DFT results

Ba3SiBr2 (space group Immm)
functional: DFT-PBEsol
average volume per atom: 37.0 Å^3/atom

Co2Ir5SiGe3 (space group P3m1, no. 156)
functional: MACE-MPA-0 (machine-learned potential)
remark: without LO-TO splitting
maximum zone-center phonon frequency (no LO-TO splitting): 376 cm⁻¹

ordered HgS0.5Te0.5 (space group I-42d, no. 122)
functional: Stillinger-Weber (force field)
elastic constant C44: 19.31 GPa
VRH Poisson's ratio: 0.354
polycrystalline longitudinal elastic wave velocity v_l: 3.044 km s⁻¹
polycrystalline shear wave velocity: 1.445 km s⁻¹
Debye temperature derived from elastic moduli: 157.5 K

NiPd2Fe8Mn (space group Pmm2, no. 25), +2.4% uniaxial strain parallel to [001]
functional: BEEF-vdW
remark: doubtful
DOS within ~0.4 eV of E_F: 1.041 states/eV per atom
near-E_F spin polarization: -33.94 %
largest atomic spin magnetic moment: 2.828 Bohr magnetons

Ca4Sb2S (space group I-42d, no. 122), biaxially strained by +0.5% in the (001) plane
functional: DFT-PBEsol
energy relative to the unstrained structure: 0.376 meV atom⁻¹
average of the two in-plane principal stresses (tension taken as positive): 0.507 GPa

SiSe2 (space group Ibam), +0.75% uniaxial strain along [100]
functional: N12
harmonic average of the effective mass of holes over crystal directions: 1.623 mₑ

C24H16 (space group P21, no. 4), pressurized to 8 GPa
functional: DFT (LDA)
remark: doubtful: the gap is so narrow that the bands may be inverted
conduction-band effective mass: 0.78 mₑ

AgGe2Te3 (space group C2/c, no. 15), biaxially strained by +1% in the (010) plane
functional: DFT-r2SCAN
a-axis length: 7.307 Å
cell parameter along the b axis: 12.39 Å
c: 7.293 Å
theoretical density: 6.795 g/cm³
mean nearest-neighbor separation: 2.905 Å
min. Ge–1NN distance: 2.889 Å